We ran GGA-PBE on GeSi4C4Sn (Imm2) (biaxially strained by -1% in the (001) plane) and found that its maximum first-shell Si–neighbour separation r_max is 1.958 angstrom and its lattice strain perpendicular to the (001) planes is 0.678 %.
When HfSi2O6 (C222) is calculated with GGA-PBEsol, the maximum first-shell Si–neighbour separation r_max is 1.625 angstrom.